First-principles data

[r²SCAN] Zr2FePt9 in P4/mmm: absolute value of the spin moment μS at the Fe site (SOC included) = 3.66 μ_B
[r2SCAN+rVV10] orthorhombic PuTe3 in Cmcm: absolute value of the spin moment μS at the Pu site (SOC included) = 4.73 μ_B, net μ_spin (SOC) = 4.79 μB per formula unit
[r²SCAN] rhombohedral Ra3Tc2O9 in R-3m: absolute value of the spin moment μS at the Tc site (SOC included) = 0.48 μ_B, net μ_spin (SOC) = 1.98 μB per formula unit
[r2SCAN+rVV10] orthorhombic Cs2Co2PtSe4 in Fmmm: absolute value of the spin moment μS at the Co site (SOC included) = 1.21 μ_B
[r2SCAN+rVV10] monoclinic Bi4MnSe7 in Cm: absolute value of the spin moment μS at the Mn site (SOC included) = 4.33 μ_B
[r²SCAN] WMnP2 in P63/mmc: absolute value of the spin moment μS at the Mn site (SOC included) = 2.72 μ_B
[r2SCAN+U] triclinic Sr2CrPuO6 in P-1: absolute value of the spin moment μS at the Cr site (SOC included) = 2.40 μ_B, absolute value of the spin moment μS at the Pu site (SOC included) = 2.63 μ_B
[r2SCAN+rVV10] monoclinic Rb3AmP2S8 in P2_1: absolute value of the spin moment μS at the Am site (SOC included) = 5.68 μ_B, net μ_spin (SOC) = 5.83 μB per formula unit
[r2SCAN+U] monoclinic LaMn4Am3O12 in Pm: absolute value of the spin moment μS at the Mn site (SOC included) = 3.36 μ_B, absolute value of the spin moment μS at the Am site (SOC included) = 5.19 μ_B, net μ_spin (SOC) = 1.25 μB per formula unit
[r²SCAN] orthorhombic Ta6VW5 in Immm: absolute value of the spin moment μS at the V site (SOC included) = 1.55 μ_B
[r2SCAN+U] cubic Ca6PuO8 in Fm-3m: absolute value of the spin moment μS at the Pu site (SOC included) = 3.43 μ_B, net μ_spin (SOC) = 3.86 μB per formula unit
[r2SCAN+rVV10] Cs2CuAmBr6 in Fm-3m: absolute value of the spin moment μS at the Cu site (SOC included) = 0.16 μ_B, absolute value of the spin moment μS at the Am site (SOC included) = 5.83 μ_B, net μ_spin (SOC) = 5.85 μB per formula unit
[r2SCAN+U] monoclinic CaMn2PuO6 in Cm: absolute value of the spin moment μS at the Mn site (SOC included) = 3.32 μ_B, absolute value of the spin moment μS at the Pu site (SOC included) = 3.84 μ_B, net μ_spin (SOC) = 11.84 μB per formula unit
[r2SCAN+rVV10] Tl2HgAuCl6 in C2/m: absolute value of the spin moment μS at the Au site (SOC included) = 0.38 μ_B
[r²SCAN] orthorhombic CsPbCuF6 in Imma: absolute value of the spin moment μS at the Cu site (SOC included) = 1.15 μ_B
[r²SCAN] cubic TiMnRuIr in F-43m: absolute value of the spin moment μS at the Mn site (SOC included) = 3.77 μ_B, absolute value of the spin moment μS at the Ru site (SOC included) = 0.25 μ_B, absolute value of the spin moment μS at the Ir site (SOC included) = 0.17 μ_B
[r2SCAN+rVV10] monoclinic Rb3PaPu2Te6 in C2/m: absolute value of the spin moment μS at the Pa site (SOC included) = 1.09 μ_B, absolute value of the spin moment μS at the Pu site (SOC included) = 5.04 μ_B, net μ_spin (SOC) = 11.62 μB per formula unit
[r²SCAN] cubic Na4Ag3PbF12 in Im-3: absolute value of the spin moment μS at the Ag site (SOC included) = 0.56 μ_B, net μ_spin (SOC) = 2.98 μB per formula unit
[r2SCAN+U] monoclinic Ca2NpO5 in C2/c: absolute value of the spin moment μS at the Np site (SOC included) = 0.92 μ_B
[r²SCAN] tetragonal Mg4NiIr in P4/mmm: absolute value of the spin moment μS at the Ni site (SOC included) = 0.32 μ_B
[r2SCAN+rVV10] orthorhombic Rb2CuI2Cl2 in Cmce: absolute value of the spin moment μS at the Cu site (SOC included) = 0.47 μ_B
[r2SCAN+U] orthorhombic Sr3Mn2CmO8 in Amm2: absolute value of the spin moment μS at the Mn site (SOC included) = 3.06 μ_B, magnitude of the Cm spin magnetic moment with spin-orbit coupling = 6.25 μ_B, net μ_spin (SOC) = 0.16 μB per formula unit
[r²SCAN] monoclinic La3Co4Sn4 in C2/m: absolute value of the spin moment μS at the Co site (SOC included) = 1.70 μ_B
[r²SCAN] tetragonal K4AuO4 in I4/m: absolute value of the spin moment μS at the Au site (SOC included) = 0.17 μ_B, absolute value of the spin moment μS at the O site (SOC included) = 0.11 μ_B, net μ_spin (SOC) = 0.71 μB per formula unit
[r2SCAN+rVV10] rhombohedral CmH2At in R-3m: magnitude of the Cm spin magnetic moment with spin-orbit coupling = 6.14 μ_B
[r²SCAN] rhombohedral Mn3Sb2 in R-3m: absolute value of the spin moment μS at the Mn site (SOC included) = 3.77 μ_B
[r2SCAN+rVV10] orthorhombic OsOF3 in Cmcm: absolute value of the spin moment μS at the Os site (SOC included) = 0.74 μ_B
[r2SCAN+U] rhombohedral Li7NpO6 in R3: absolute value of the spin moment μS at the Np site (SOC included) = 1.74 μ_B, net μ_spin (SOC) = 1.92 μB per formula unit
[r²SCAN] orthorhombic HfV2Mo in Immm: absolute value of the spin moment μS at the V site (SOC included) = 1.29 μ_B, absolute value of the spin moment μS at the Mo site (SOC included) = 0.41 μ_B
[r2SCAN+U] NiAlAtO6 in P42nm: absolute value of the spin moment μS at the Ni site (SOC included) = 1.66 μ_B
[r²SCAN] La12Co6Au in Im-3: absolute value of the spin moment μS at the Co site (SOC included) = 0.90 μ_B, net μ_spin (SOC) = 1.00 μB per formula unit
[r2SCAN+U] Rb3NpO4 in P2/c: absolute value of the spin moment μS at the Np site (SOC included) = 1.67 μ_B, net μ_spin (SOC) = 1.88 μB per formula unit